At the r2SCAN on HSE06 geometries level, an In$_{Si}$-Al$_{Si}$ pair in diamond cubic Si (Fd$\bar{3}$m) (charge -1, spin 1/2, about C3v symmetry, nucleus: Si with 4 Si at 2.35 to 2.36 Å, 5.81 Å from the atom with the most spin, mean of 3 alike) shows a net unpaired spin inside the atomic Voronoi polyhedron of 0.013 electrons.